Q: What does DFT (r2SCAN) give for the Hf-Pd-Ga compound HfPd6Ga (No. 123)?
A: The mean atoms-in-molecules (AIM) basin volume for Hf is 12.2 Å3, the mean atoms-in-molecules (AIM) basin volume for Pd is 16.3 Å3 and the mean atoms-in-molecules (AIM) basin volume for Ga is 12.4 Å3.

Q: What does r²SCAN+rVV10 give for C12H12N10NiO4S2 (No. 2)?
A: The mean atoms-in-molecules (AIM) basin volume for Ni is 8.8 Å3, the mean atoms-in-molecules (AIM) basin volume for C is 8.5 Å3, the mean atoms-in-molecules (AIM) basin volume for O is 17.1 Å3, the mean atoms-in-molecules (AIM) basin volume for N is 14.2 Å3, the mean atoms-in-molecules (AIM) basin volume for H is 3.9 Å3 and the mean atoms-in-molecules (AIM) basin volume for S is 31.8 Å3.

Q: What does DFT (r2SCAN) give for A-type yttrium sesquioxide?
A: The mean atoms-in-molecules (AIM) basin volume for Y is 12.5 Å3 and the mean atoms-in-molecules (AIM) basin volume for O is 14.2 Å3.

Task: estimate the r²SCAN+rVV10 result for the Ca-Au-Bi compound Ca2AuBi (No. 123).
Answer: mean atoms-in-molecules (AIM) basin volume for Ca 14.5 Å3, mean atoms-in-molecules (AIM) basin volume for Au 35.0 Å3 and mean atoms-in-molecules (AIM) basin volume for Bi 41.5 Å3

Task: estimate the DFT (r2SCAN) result for the copper gallium aluminum sulfide Cu2GaAlS4 (No. 82).
Answer: mean atoms-in-molecules (AIM) basin volume for Cu 13.8 Å3, mean atoms-in-molecules (AIM) basin volume for Ga 12.3 Å3, mean atoms-in-molecules (AIM) basin volume for Al 5.3 Å3 and mean atoms-in-molecules (AIM) basin volume for S 25.6 Å3

Task: estimate the r²SCAN+rVV10 result for As2Cs4PdS8 (No. 2).
Answer: mean atoms-in-molecules (AIM) basin volume for Cs 37.8 Å3, mean atoms-in-molecules (AIM) basin volume for Pd 19.9 Å3, mean atoms-in-molecules (AIM) basin volume for As 14.4 Å3 and mean atoms-in-molecules (AIM) basin volume for S 32.9 Å3

Q: What does r²SCAN+rVV10 give for C6H7BrClN (No. 29)?
A: The mean atoms-in-molecules (AIM) basin volume for C is 10.6 Å3, the mean atoms-in-molecules (AIM) basin volume for H is 4.8 Å3, the mean atoms-in-molecules (AIM) basin volume for N is 13.5 Å3, the mean atoms-in-molecules (AIM) basin volume for Br is 41.0 Å3 and the mean atoms-in-molecules (AIM) basin volume for Cl is 29.2 Å3.

Q: What does DFT (r2SCAN) give for B3Br5C6La9 (No. 59)?
A: The mean atoms-in-molecules (AIM) basin volume for La is 23.3 Å3, the mean atoms-in-molecules (AIM) basin volume for B is 7.9 Å3, the mean atoms-in-molecules (AIM) basin volume for C is 18.2 Å3 and the mean atoms-in-molecules (AIM) basin volume for Br is 34.5 Å3.

Task: estimate the DFT (r2SCAN) result for Hf6InN (R-3).
Answer: mean atoms-in-molecules (AIM) basin volume for Hf 19.8 Å3, mean atoms-in-molecules (AIM) basin volume for In 26.5 Å3 and mean atoms-in-molecules (AIM) basin volume for N 12.0 Å3

Q: What does DFT (r2SCAN) give for Hf2CuSi (P21/m)?
A: The mean atoms-in-molecules (AIM) basin volume for Hf is 15.1 Å3, the mean atoms-in-molecules (AIM) basin volume for Cu is 18.0 Å3 and the mean atoms-in-molecules (AIM) basin volume for Si is 20.6 Å3.

Q: What does DFT (r2SCAN) give for the Pt-Zn-In compound Pt9ZnIn2 (No. 123)?
A: The mean atoms-in-molecules (AIM) basin volume for Pt is 17.0 Å3, the mean atoms-in-molecules (AIM) basin volume for Zn is 9.8 Å3 and the mean atoms-in-molecules (AIM) basin volume for In is 12.7 Å3.

Q: What does r²SCAN+U give for monoclinic cerium orthotantalate (No. 14)?
A: The mean atoms-in-molecules (AIM) basin volume for Ce is 17.5 Å3, the mean atoms-in-molecules (AIM) basin volume for Ta is 9.1 Å3 and the mean atoms-in-molecules (AIM) basin volume for O is 13.6 Å3.